Task: estimate the r2SCAN-D4//PBE0-D3(BJ) result for the gas-phase reaction ZrCp2Me2 + H2O → ZrCp2Me(OH) + CH4 (remark: not checked against measurements).
Answer: reaction enthalpy at 298 K -162.4 kJ/mol

Q: What does HSE06 give for an interstitial O₂ molecule in a-InGaZnO of composition In:Ga:Zn = 2:1:3 (at a site beside a void where it rests at charge 0 as a triplet O2 molecule, with O bonded to Zn at 2.29 Å, and O bonded to In at 2.55 Å) (remark: a learned potential made the glass; not checked against measurements, and a related check on crystals missed; one site in one model; includes a lasting rearrangement of the glass)?
A: The effective correlation energy U is 0.02 eV.

Q: What does PBEsol give for Rh in Fm-3m (in shear on (111) along [11-2], other stresses relaxed)?
A: The true shear stress (at 1.4% shear strain) is 2.10 GPa, the true shear stress (at 3.5% shear strain) is 5.07 GPa, the true shear stress (at 7% shear strain) is 9.34 GPa, the true shear stress (at 10.5% shear strain) is 12.3 GPa, the true shear stress (at 12.2% shear strain) is 13.2 GPa and the true shear stress (at 14% shear strain) is 13.7 GPa.

Task: estimate the HSE06 on r2SCAN+rVV10 geometries result for a free-standing (101) film of 8 cation layers cut from non-polar orthorhombic (Pbcn) HfO2 (indexed on a 4.9 × 5.7 × 5.2 Å cell, bare) (remark: not checked against measurements; the k-mesh can miss a band edge).
Answer: electron affinity (from the bulk band edge, mean of both faces) 1.44 eV

Task: estimate the r²SCAN result for an O atom (bonded to 1 In and 2 Ga; 2.57 Å from the defect) at interstitial H (charge -1; as a hydroxyl; nearest metals Ga at 2.4 Å, In at 2.6 Å, In at 2.7 Å, Ga at 2.7 Å and Ga at 2.9 Å) in InGaZnO₄ in a low-density amorphous state at 5.53 g/cm³ (remark: such values missed their lab check; a learned potential made the glass; metals trap two of the electrons, and in HSE06 such forms are almost never as stable as charge +1).
Answer: quadrupole coupling C_Q of ¹⁷O 4.99 MHz and field-gradient asymmetry η 0.49

Q: What does r2SCAN + T-matrix and Boltzmann transport give for iridium on the silicon site (IrSi) in 4H-SiC in P6₃mc (4H polytype, hexagonal (h) Si site, charge +1, no free-carrier scattering, 1e20 defects/cm³, averaged over directions) (remark: this method missed its lab check on dopants that give free carriers; the defect's scattering is probably a little low)?
A: The lattice thermal conductivity at 300 K (with only the defect's force-constant change) is 312 W/(m K).

Task: estimate the r2SCAN + defect scattering theory result for boron on the silicon site (BSi) in TiSi₂ in Cmcm (the 4c Si site whose nearest neighbor is Si at 2.51 Å) (remark: not checked against measurements; may not be converged with the cell's size).
Answer: residual resistivity in the dilute limit (averaged over directions) 2.82 μΩ cm per at.%, residual resistivity in the dilute limit (along a) 1.49 μΩ cm per at.%, residual resistivity in the dilute limit (along b) 5.46 μΩ cm per at.% and residual resistivity in the dilute limit (along c) 1.52 μΩ cm per at.%

Q: What does r2SCAN+rVV10 give for fluorinated wurtzite-type ZnO(0001) terminated by 5.6 bridge-bonded F per nm², following 1:2 O-to-F exchange of 3.7 O per nm² (1.08 nm² cell) (remark: the polar slab has an unscreened field)?
A: The shift of the vacuum level from the unmodified surface (against the potential deep in the slab) is 0.65 eV.

Task: estimate the HSE06 on r2SCAN+rVV10 geometries result for a slab model of the monoclinic ZrO₂ (111) surface (P21/c, free-standing, 3 cation layers) (with 4 × (O replaced by 2 F) on each face per 49 Å² cell) (remark: not checked against measurements; the k-mesh can miss a band edge).
Answer: electron affinity (from the bulk band edge, mean of both faces) 5.23 eV

Task: estimate the HSE06 on r2SCAN+rVV10 geometries result for a slab model of the monoclinic Hf₀.₅Zr₀.₅O₂ (001) surface (P21/c, free-standing, 6 cation layers) (Hf and Zr in alternate planes, in-plane lattice relaxed, with areas as cut, bare) (remark: not checked against measurements; the film left that phase as it relaxed, and what it became depends on the search; the k-mesh can miss a band edge).
Answer: ionisation energy (mean of both faces) 9.09 eV, electron affinity (mean of both faces) 3.12 eV and calculated band gap (counting any surface states) 5.97 eV

Q: What does r2SCAN+rVV10 give for NH₃ on NH₂/NH-covered amorphous Si₃N₄ (4.3 and 4.3 per nm², respectively) (coverage 0.86 per nm², intact) (remark: one small patch, and a learned potential made the glass; the surface is metastable, as it has a lower form)?
A: The net Bader charge on the adsorbate is 0.00 e and the vacuum level shift on adsorption is -0.35 eV.

Task: estimate the PBEsol result for wurtzite GaN with 8.33% Be and 8.33% Zr on the cation sublattice (stress-free, one quasi-random Ga40Be4Zr4N48 cell) (remark: not checked against measurements).
Answer: longitudinal sound speed along c at open circuit 7.57 km/s

Task: estimate the r²SCAN result for one H atom captured in an O vacancy in a-InGaZnO_x (In:Ga:Zn = 1:3:6) (mean over sites, Fermi level at the conduction band minimum, against ½O2 and ½H2) (remark: a learned potential made the glass; not checked against measurements).
Answer: formation energy (charge +1) 3.29 eV

Q: What does transition-state theory on r2SCAN+rVV10 give for the etch step *MoF + *F → MoF2(g) (the Mo is an adatom, and takes F from the terrace) on Mo(110) bearing 3.6 terrace F per nm² (1.12 nm² cell) (remark: not checked against measurements; a higher saddle may lie on the way; the products lie above the transition state)?
A: The log10 of the rate constant of crossing the barrier in s⁻¹ (25 °C) is -1.0, the log10 of the rate constant of crossing the barrier in s⁻¹ (250 °C) is 4.7 and the log10 of the rate constant of crossing the barrier in s⁻¹ (600 °C) is 7.7.

Q: What does G0W0@r2SCAN + r2SCAN relaxation energies give for hydrogen at an interstitial site (Hᵢ) in sinoite (Si₂ON₂) (remark: a lower state may be missing; the host's gap may be too narrow; not converged with the cell's size; not checked against measurements)?
A: The transition level above valence band (+1/-1) is 4.34 eV.

Task: estimate the DD-PBE0 result for nitrogen incorporated in place of oxygen in an amorphous Ga-Zn-O network (Ga-to-Zn ratio of 1 to 2) (at an O site originally bonded to Ga at 1.83 Å, Ga at 1.85 Å, Zn at 1.99 Å) (remark: a learned potential made the glass; not checked against measurements, and a related check on crystals missed; a single hole may be bound too weakly; one site in one model).
Answer: effective correlation energy U 0.06 eV